Simulation summary

1. interstitial O near the interface of SiO2 with the ±c faces of 4H-SiC, 7.2 Å into the 4H-SiC from interface 1, the Si face, (0001), of 4H-SiC against SiO2, bonded to 1 C + 2 Si at charge +2, bonded to 4 Si at charge -2: TASK (remark: one site in one model; one charge is only metastable; the same calculation in HSE06 missed its lab check) transition level above valence band of 4H-SiC (0/-1) 3.74 eV